First-principles data

According to r2SCAN+D4, CaAg₂ in Imma has an average DOS within approximately ±0.4 eV of the Fermi level of 0.390 states/eV per atom.
According to HISS, Nb₄InSiC₂ in P6̄m2 has an average DOS within approximately ±0.4 eV of the Fermi level of 0.329 states/eV per atom.
At the MS1 level, a sheet of Ti2CF2 shows an average DOS within approximately ±0.4 eV of the Fermi level of 0.322 states/eV per atom.
At the SCAN+rVV10 level, a Mo atom occupying a Cr lattice site (MoCr) (8-fold site) in Cr₅Ge₃C in P6₃/mcm (substitution level 1/20) shows an average DOS within approximately ±0.4 eV of the Fermi level of 0.644 states/eV per atom, a degree of spin polarisation around EF of 13.06 %, a total spin magnetic moment of the cell of 25.08 μ_B and a largest atomic spin magnetic moment of 2.177 μ_B.
According to HSE06, a W atom occupying a Ti lattice site (WTi) (4-fold site) in Ti₈C₄N in R3̄m (substitution level 1/16) has an average DOS within approximately ±0.4 eV of the Fermi level of 0.348 states/eV per atom.
According to r2SCAN, Ru₄Co₉Cu in P3m1 has an average DOS within approximately ±0.4 eV of the Fermi level of 0.961 states/eV per atom, a degree of spin polarisation around EF of -24.08 % and a largest atomic spin magnetic moment of 1.890 μ_B.
According to PBEsol, Hf₆TiN₇ in R3̄m has an average DOS within approximately ±0.4 eV of the Fermi level of 0.316 states/eV per atom.
According to PBEsol, a neutral Ru antisite on the Ni site (RuNi) (next to 11 Ni and 1 Ru) in RuNi₈ in I4/mmm (27 atoms per supercell) has an average DOS within approximately ±0.4 eV of the Fermi level of 1.524 states/eV per atom, a degree of spin polarisation around EF of -20.55 % and a largest atomic spin magnetic moment of 0.798 μ_B.
According to HSE06, the neutral Se vacancy (VSe) (site 1 of 2) in Y₄ZnSe₃ in I4/mmm (32 atoms per supercell) has an average DOS within approximately ±0.4 eV of the Fermi level of 0.411 states/eV per atom.
At the r2SCAN level, TaAl in P6₃/mmc shows an average DOS within approximately ±0.4 eV of the Fermi level of 0.439 states/eV per atom.
According to HISS, Mo₆CoPt in P4/mmm has an average DOS within approximately ±0.4 eV of the Fermi level of 0.632 states/eV per atom.
At the PBEsol level, a neutral Ba-on-La antisite in Ba4Mg5La in P4/mmm (40-atom cell) shows an average DOS within approximately ±0.4 eV of the Fermi level of 0.998 states/eV per atom.